| Formula | Space group | System | Functional | Result |
|---|---|---|---|---|
| PtSn | P213 | - | DFT (PBEsol) | DOS near EF (about ±0.4 eV) 0.382 states/eV per atom |
| AlB2-type VB2 | P6/mmm | - | DFT (r2SCAN) | DOS near EF (about ±0.4 eV) 0.372 states/eV per atom; orientationally averaged unscreened plasma frequency 6.150 eV; in-plane Drude plasma frequency 5.794 eV; unscreened plasma frequency along c 6.806 eV; bulk resistivity × MFP, directional mean 7.257 10⁻¹⁶ Ω m²; ρ0λ within the basal plane 7.961 10⁻¹⁶ Ω m² |
| ZrMoS4 | Pmmn | +1.2% uniaxial strain along [100] | r2SCAN+D3(BJ) | DOS near EF (about ±0.4 eV) 0.548 states/eV per atom; strain energy 1.516 meV per atom; σ (uniaxial, tension positive) 1.719 GPa |
| Ag2HgSnSe2Te2 | Fmm2 | - | DFT (r2SCAN) | DOS near EF (about ±0.4 eV) 0.119 states/eV per atom |